crystal	space group	method	result
Hg3(BO3)2	R-3c	r²SCAN+rVV10	average second-order on-site IFC of Hg atoms 224 N/m; average second-order on-site IFC of B atoms 615 N/m; average second-order on-site IFC of O atoms 332 N/m
FrOs<sub>2</sub>O<sub>6</sub>	Fd-3m, no. 227	DFT (r2SCAN)	average second-order on-site IFC of Fr atoms 32 N/m; average second-order on-site IFC of Os atoms 529 N/m; average second-order on-site IFC of O atoms 199 N/m